Computed values

When CaGe<sub>2</sub> (No. 164) is calculated with HISS, the electronic density of states near the Fermi level (within about 0.4 eV) is 0.153 states/eV per atom.